Q: What does r2SCAN give for a Ga atom (bonded to 5 O at 1.83 to 2.00 Å) in amorphous mixed oxide of indium, gallium and zinc in the atomic proportions 2:3:1 (defect-free, quenched sample 6) (remark: such values missed their lab check; a learned potential made the glass)?
A: The nuclear quadrupole coupling constant C_Q of ⁷¹Ga is -10.7 MHz and the quadrupolar asymmetry parameter ηQ is 0.20.

Q: What does r2SCAN give for a Ga atom (bonded to 4 O; 3.55 Å from the defect) at interstitial H (charge -1; as a hydroxyl; nearest metals Zn at 2.4 Å, Zn at 2.4 Å, Zn at 2.4 Å, Ga at 2.6 Å and In at 2.7 Å) in amorphous mixed oxide of indium, gallium and zinc in the atomic proportions 1:3:2 (remark: such values missed their lab check; a learned potential made the glass; metals trap two of the electrons, and in HSE06 such forms are almost never as stable as charge +1; includes a lasting rearrangement of the glass)?
A: The nuclear quadrupole coupling constant C_Q of ⁷¹Ga is -20.7 MHz and the quadrupolar asymmetry parameter ηQ is 0.21.

Task: estimate the LAK on r2SCAN geometries result for a Ga atom (bonded to 5 O; 2.82 Å from the defect) at an O vacancy with one H 2.7 Å away (charge -1; as H on metal; the missing O was bonded to 2 In and 2 Zn; the metals nearest to the vacant site are In at 1.7 Å, Zn at 1.9 Å, In at 2.0 Å, Zn at 2.7 Å and Ga at 3.6 Å) in amorphous In-Ga-Zn oxide (In:Ga:Zn = 5:1:6) (remark: such values missed their lab check; a learned potential made the glass; it may ionize in a larger cell; metals trap two of the electrons, and in HSE06 such forms are almost never as stable as charge +1).
Answer: nuclear quadrupole coupling constant C_Q of ⁷¹Ga 11.0 MHz

Q: What does LAK on r2SCAN geometries give for a Ga atom (bonded to 4 O; to 5 O without the defect; 2.34 Å from the defect) at an O vacancy holding one H (charge +1; as H on metal; the missing O was bonded to 1 In, 1 Ga and 2 Zn; nearest metals Zn at 1.8 Å, Zn at 1.9 Å, In at 2.2 Å, Ga at 2.3 Å and Zn at 3.4 Å) in amorphous mixed oxide of indium, gallium and zinc in the atomic proportions 2:1:3 (remark: such values missed their lab check; a learned potential made the glass)?
A: The nuclear quadrupole coupling constant C_Q of ⁷¹Ga is -18.8 MHz.

Q: What does HSE06 on r2SCAN geometries give for a Ga atom (bonded to 4 O; 3.65 Å from the defect) at an O vacancy holding one H (charge -1; as H on metal; the missing O was bonded to 2 In and 1 Ga; nearest metals Zn at 1.6 Å, Ga at 1.7 Å, In at 2.3 Å, In at 2.5 Å and In at 3.7 Å) in amorphous mixed oxide of indium, gallium and zinc in the atomic proportions 1:2:1 (remark: such values missed their lab check; a learned potential made the glass; metals trap two of the electrons, and in HSE06 such forms are almost never as stable as charge +1)?
A: The nuclear quadrupole coupling constant C_Q of ⁷¹Ga is 10.1 MHz.

Task: estimate the LAK on r2SCAN geometries result for a Ga atom (bonded to 5 O; 3.53 Å from the defect) at an O vacancy with one H 4.1 Å away (charge -1; as H on metal; the missing O was bonded to 2 Ga and 1 Zn; the metals nearest to the vacant site are In at 2.0 Å, In at 2.1 Å, In at 2.4 Å, Ga at 2.8 Å and Ga at 3.5 Å) in a-InGaZnO4 (remark: such values missed their lab check; a learned potential made the glass; it may ionize in a larger cell; metals trap two of the electrons, and in HSE06 such forms are almost never as stable as charge +1).
Answer: nuclear quadrupole coupling constant C_Q of ⁷¹Ga 30.1 MHz

Task: estimate the HSE06 on r2SCAN geometries result for a Ga atom (bonded to 4 O; 3.02 Å from the defect) at interstitial H (charge -1; as a hydroxyl; nearest metals Ga at 2.4 Å, Ga at 2.5 Å, Zn at 2.8 Å, Ga at 2.9 Å and Ga at 3.0 Å) in amorphous Ga-Zn mixed oxide with a molar Ga-to-Zn ratio of 5:1 (remark: such values missed their lab check; a learned potential made the glass; metals trap two of the electrons; includes a lasting rearrangement of the glass).
Answer: nuclear quadrupole coupling constant C_Q of ⁷¹Ga 15.5 MHz

Q: What does r2SCAN give for a Ga atom (bonded to 4 O; to 5 O without the defect; 2.36 Å from the defect) at an O vacancy holding two H (charge 0; as two H on metals; the missing O was bonded to 1 In and 2 Ga; nearest metals Ga at 2.0 Å, In at 2.0 Å, Ga at 2.4 Å, Ga at 3.0 Å and Ga at 3.2 Å) in amorphous In-Ga oxide (In:Ga = 1:5) (remark: such values missed their lab check; a learned potential made the glass)?
A: The nuclear quadrupole coupling constant C_Q of ⁷¹Ga is 41.6 MHz and the quadrupolar asymmetry parameter ηQ is 0.34.

Task: estimate the HSE06 on r2SCAN geometries result for a Ga atom (bonded to 4 O; 3.05 Å from the defect) at interstitial H (charge -1; as a hydroxyl; nearest metals Ga at 2.3 Å, Zn at 2.4 Å, In at 3.0 Å, Ga at 3.1 Å and In at 3.1 Å) in amorphous In-Ga-Zn oxide (In:Ga:Zn = 1:1:2) (remark: such values missed their lab check; a learned potential made the glass; it may ionize in a larger cell; metals trap two of the electrons, and in HSE06 such forms are almost never as stable as charge +1; the sign means little, as η is near 1).
Answer: nuclear quadrupole coupling constant C_Q of ⁷¹Ga -14.5 MHz

Task: estimate the LAK on r2SCAN geometries result for a Ga atom (bonded to 5 O; 2.83 Å from the defect) at interstitial H (charge +1; as a hydroxyl; nearest metals Ga at 2.5 Å, Ga at 2.5 Å, Ga at 2.8 Å, Ga at 2.8 Å and In at 3.0 Å) in amorphous mixed oxide of indium, gallium and zinc in the atomic proportions 1:4:1 (remark: such values missed their lab check; a learned potential made the glass).
Answer: nuclear quadrupole coupling constant C_Q of ⁷¹Ga 16.1 MHz

Q: What does HSE06 on r2SCAN geometries give for a Ga atom (bonded to 4 O; 2.61 Å from the defect) at interstitial H (charge -1; as H on metal; nearest metals Zn at 1.7 Å, Zn at 1.7 Å, Ga at 2.6 Å, Ga at 3.0 Å and Zn at 3.4 Å) in amorphous Ga-Zn mixed oxide with a molar Ga-to-Zn ratio of 1:1 (remark: such values missed their lab check; a learned potential made the glass; the structure isn't a minimum in HSE06; usually not the lowest form at this charge)?
A: The nuclear quadrupole coupling constant C_Q of ⁷¹Ga is 9.9 MHz.

Task: estimate the LAK on r2SCAN geometries result for a Ga atom (bonded to 4 O; 3.81 Å from the defect) at interstitial H (charge -1; as a hydroxyl; nearest metals Ga at 2.4 Å, Ga at 2.4 Å, Ga at 2.6 Å, Ga at 2.9 Å and Ga at 3.0 Å) in amorphous Ga-Zn oxide (Ga:Zn = 2:1) (remark: such values missed their lab check; a learned potential made the glass; metals trap two of the electrons; includes a lasting rearrangement of the glass).
Answer: nuclear quadrupole coupling constant C_Q of ⁷¹Ga 19.6 MHz

Task: estimate the r2SCAN result for a Ga atom (bonded to 5 O; 2.81 Å from the defect) at an O vacancy holding two H (charge 0; as two H on metals; the missing O was bonded to 2 In and 2 Ga; nearest metals In at 1.9 Å, Ga at 2.1 Å, In at 2.1 Å, Ga at 2.9 Å and Ga at 3.4 Å) in amorphous In-Ga mixed oxide with a molar In-to-Ga ratio of 2:1 (remark: such values missed their lab check; a learned potential made the glass; includes a lasting rearrangement of the glass).
Answer: nuclear quadrupole coupling constant C_Q of ⁷¹Ga -20.7 MHz and quadrupolar asymmetry parameter ηQ 0.40

Q: What does LAK on r2SCAN geometries give for a Ga atom (bonded to 4 O and 1 H; to 4 O without the defect; 1.78 Å from the defect) at an O vacancy holding one H (charge +1; as H on metal; the missing O was bonded to 3 Ga; nearest metals Ga at 1.8 Å, Ga at 2.2 Å, Ga at 2.3 Å, Ga at 3.1 Å and Ga at 3.6 Å) in a-Ga2O3 (remark: such values missed their lab check; a learned potential made the glass)?
A: The nuclear quadrupole coupling constant C_Q of ⁷¹Ga is -26.7 MHz.

Q: What does LAK on r2SCAN geometries give for a Ga atom (bonded to 5 O; 2.39 Å from the defect) at an O vacancy holding two H (charge +2; as one H on metal and a hydroxyl; the missing O was bonded to 2 In and 1 Ga; nearest metals Ga at 1.9 Å, In at 2.7 Å, Ga at 3.0 Å, Ga at 3.2 Å and In at 3.4 Å) in amorphous In-Ga mixed oxide with a molar In-to-Ga ratio of 1:2 (remark: such values missed their lab check; a learned potential made the glass)?
A: The nuclear quadrupole coupling constant C_Q of ⁷¹Ga is 20.4 MHz.

Q: What does r2SCAN give for a Ga atom (bonded to 4 O; 2.61 Å from the defect) at interstitial H (charge -1; as a hydroxyl; nearest metals Ga at 2.4 Å, Ga at 2.6 Å, Ga at 2.6 Å, Zn at 2.7 Å and Zn at 2.8 Å) in amorphous mixed oxide of indium, gallium and zinc in the atomic proportions 1:1:4 (remark: such values missed their lab check; a learned potential made the glass; it may ionize in a larger cell; metals trap two of the electrons, and in HSE06 such forms are almost never as stable as charge +1; includes a lasting rearrangement of the glass; the sign means little, as η is near 1)?
A: The nuclear quadrupole coupling constant C_Q of ⁷¹Ga is 10.0 MHz and the quadrupolar asymmetry parameter ηQ is 1.

Task: estimate the HSE06 on r2SCAN geometries result for a Ga atom (bonded to 4 O; 2.95 Å from the defect) (the lower in coupling of 2 such) at an O vacancy (charge +2; the missing O was bonded to 1 In and 2 Ga; nearest metals Ga at 1.7 Å, In at 2.3 Å, Ga at 2.9 Å, Ga at 3.0 Å and In at 3.5 Å) in amorphous In-Ga-Zn oxide (In:Ga:Zn = 3:2:1) (remark: such values missed their lab check; a learned potential made the glass; the sign means little, as η is near 1).
Answer: nuclear quadrupole coupling constant C_Q of ⁷¹Ga -13.5 MHz

Task: estimate the r2SCAN result for a Ga atom (bonded to 4 O; 3.40 Å from the defect) at an O vacancy holding one H (charge -1; as H on metal; the missing O was bonded to 2 In, 1 Ga and 1 Zn; nearest metals In at 1.7 Å, Ga at 1.8 Å, Zn at 2.3 Å, In at 2.5 Å and Zn at 3.8 Å) in amorphous mixed oxide of indium, gallium and zinc in the atomic proportions 4:1:1 (remark: such values missed their lab check; a learned potential made the glass; metals trap two of the electrons, and in HSE06 such forms are almost never as stable as charge +1).
Answer: nuclear quadrupole coupling constant C_Q of ⁷¹Ga 19.1 MHz and quadrupolar asymmetry parameter ηQ 0.67

Q: What does HSE06 on r2SCAN geometries give for a Ga atom (bonded to 4 O; 3.94 Å from the defect) at interstitial H (charge -1; as a hydroxyl; nearest metals In at 2.4 Å, Ga at 2.6 Å, In at 2.8 Å, Ga at 3.1 Å and Ga at 3.3 Å) in amorphous In-Ga mixed oxide with a molar In-to-Ga ratio of 1:1 (remark: such values missed their lab check; a learned potential made the glass; metals trap two of the electrons, and in HSE06 such forms are almost never as stable as charge +1)?
A: The nuclear quadrupole coupling constant C_Q of ⁷¹Ga is 19.5 MHz.

Q: What does r2SCAN give for a Ga atom (bonded to 4 O at 1.80 to 1.90 Å) in amorphous mixed oxide of indium, gallium and zinc in the atomic proportions 10:1:1 (defect-free, quenched sample 6) (remark: such values missed their lab check; a learned potential made the glass; the sign means little, as η is near 1)?
A: The nuclear quadrupole coupling constant C_Q of ⁷¹Ga is 11.8 MHz and the quadrupolar asymmetry parameter ηQ is 0.92.